| Crystal | Space group | System | Theory | Defect formation energy [eV] |
|---|---|---|---|---|
| tetragonal La2Pd3InSi4 | P-4m2, No. 115 | neutral antisite In on the Si sublattice (InSi) (site 2 of 3), 30-atom cell, chemical potentials of the pure elements | GGA-PBEsol | 0.96 |